Computed values

r2SCAN+rVV10 predicts that the reaction F(g) → F(surface) on F-passivated Si(111) slab, one F per top Si atom, with 5.2 F per square nanometre adsorbed on it (1.15 nm² cell) (remark: this method missed its lab check on metals; a rebuilt layer, which a real surface needn't reach) has a coverage-averaged reaction energy, 0 → this coverage of -4.79 eV.
r2SCAN+rVV10 gives the reaction H(surface) + 1/2 Br2(g) → Br(surface) + 1/2 H2(g) on 4H-SiC(000-1) with a full H monolayer on the surface C atoms, after 12.2 nm⁻² of the H have been replaced by Br (0.98 nm² cell) (remark: this method missed its lab check on metals; a rebuilt layer, which a real surface needn't reach; on the hexagonally stacked one of this polytype's two terraces) a coverage-averaged reaction energy, 0 → this coverage of 0.84 eV.
rev-vdW-DF2//r2SCAN+rVV10 predicts that the reaction HF(g) → HF(surface, split or whole) on fluorinated anatase TiO2(101), with 5.2 terminal F and 5.2 bridging F per nm², after adsorbing 3.4 HF per nm² (1.16 nm² cell) (remark: not checked against measurements; a rebuilt layer, which a real surface needn't reach) has a coverage-averaged reaction energy, 0 → this coverage of -0.70 eV and an average ΔE of reaction over the coverage range from 1.7 per nm² to the present coverage of -0.90 eV.
r2SCAN+rVV10 gives the reaction H(surface) + HCl(g) → Cl(surface) + H2(g) on partially Cl-substituted Ge(100)-(2×1):H (one H per dimer atom, 4.7 H nm⁻² exchanged for Cl) (1.28 nm² cell) (remark: this method missed its lab check on metals) a coverage-averaged reaction energy, 0 → this coverage of -0.64 eV and an average ΔE of reaction over the coverage range from 3.1 per nm² to the present coverage of -0.57 eV.
r2SCAN+rVV10 predicts that the reaction Cl(g) → Cl(surface) on gold (111) surface, bare before adsorption, with 3.4 × 10¹⁴ Cl atoms/cm² adsorbed (0.87 nm² cell) (remark: this method missed its lab check) has a coverage-averaged reaction energy, 0 → this coverage of -2.61 eV.
r2SCAN+rVV10 gives the reaction HF(g) → HF(surface, split or whole) on fluorinated (0001)-oriented α-phase Al<sub>2</sub>O<sub>3</sub> with 15.3 bridging F nm⁻², loaded with 5.8 HF nm⁻² (1.37 nm² cell) (remark: not checked against measurements; a rebuilt layer, which a real surface needn't reach) a coverage-averaged reaction energy, 0 → this coverage of -0.82 eV and an average ΔE of reaction over the coverage range from 4.4 per nm² to the present coverage of -0.85 eV.
RPBE//r2SCAN+rVV10 predicts that the reaction HCl(g) → HCl(surface, split or whole) on amorphous HfO<sub>2</sub> with 6.7 OH/nm² after adsorption of 6.7 HCl/nm² (1.20 nm² cell) (remark: not checked against measurements; a rebuilt layer, which a real surface needn't reach; one patch of a glass that a learned potential made) has a coverage-averaged reaction energy, 0 → this coverage of -0.43 eV and an average ΔE of reaction over the coverage range from 5.0 per nm² to the present coverage of -0.19 eV.
rev-vdW-DF2//r2SCAN+rVV10 predicts that the reaction Cl(g) → Cl(surface) on rhodium (100) surface, bare before adsorption, with 7.0 × 10¹⁴ Cl atoms/cm² adsorbed (1.15 nm² cell) (remark: r2SCAN+rVV10 missed its lab check; r2SCAN+rVV10's magnetism here may be an artefact) has a coverage-averaged reaction energy, 0 → this coverage of -3.54 eV.